DFT results

According to PBEsol, the (110) surface of TiV5 [C2/m] has a specific surface energy of 2.7 J m⁻².
According to revTPSS, Cr3Si-type Mo<sub>3</sub>Pt has a ρ<sub>calc</sub> of 13.11 g/cc and a N(E<sub>F</sub>) of 0.94 per eV per atom.
According to r2SCAN+rVV10, EuHfF<sub>7</sub> [P2<sub>1</sub>/m] has a ρ<sub>calc</sub> of 5.35 g/cc, an E<sub>compound</sub> − E<sub>competing</sub> phases of 54 meV per atom and a cohesive energy per atom of 5.74 eV per atom.
At the HSE06 level, VMo<sub>2</sub>O<sub>6</sub> [P4<sub>2</sub>/mnm] shows an E<sub>f</sub> of -2.1 eV per atom.